Within PBE0, Cs2AgF4 (Cmce) (on the r2SCAN structure) is found to have a theoretical band gap of 3.2 eV. As measured, Cs2AgF4 (phase not stated) has an optical gap of 2.2 eV (optical absorption). orthorhombic W2BiEuO9 (No. 62) was studied in HSEsol, where its theoretical band gap equals 2.8 eV. tetragonal FeBaSi4O10 (No. 130) was studied in vdW-DF-cx, where its theoretical band gap equals 1.2 eV. rock-salt SrO (structure from r2SCAN relaxation) was studied in QSGW with the vertex, where its theoretical band gap equals 6.5 eV. Experimentally, it has a band gap of 5.7 eV.